DFT results

| formula | system | method | remark | lowest removal energy found among the sites, with any ligands supplied by the surface [eV] |
|---|---|---|---|---|
| Ge(111) bearing one H per top Ge atom, following adsorption of 0.8 HCl per nm² | removal of one surface atom as GeCl(g), 1.25 nm² surface cell | HSE06//r2SCAN+rVV10 | not checked against measurements; a rebuilt layer, which a real surface needn't reach; an upper bound | 5.00 |